{"formula": "orthorhombic Al3P2As", "sg": "Pmn2_1, no. 31", "case": "(100) surface, 5.9 Å film", "xc": "RPBE", "remark": "doubtful: it includes the strain energy of another functional's geometry", "surface energy [J/m2]": 0.77}
{"formula": "FeB-type MnB", "sg": "Pnma, no. 62", "case": "(001) surface, 4.1 Å film", "xc": "PET-OMat-S (machine-learned potential)", "surface energy [J/m2]": 3.10}
{"formula": "M'-type TaYO4", "case": "(010) surface, 10.8 Å film", "xc": "MACE-MPA-0 (machine-learned potential)", "surface energy [J/m2]": 0.60}
{"formula": "orthorhombic MoTiSi4", "sg": "F222, no. 22", "case": "(110) surface, 6.0 Å film", "xc": "PBEsol", "remark": "doubtful: it includes the strain energy of another functional's geometry", "surface energy [J/m2]": 2.75}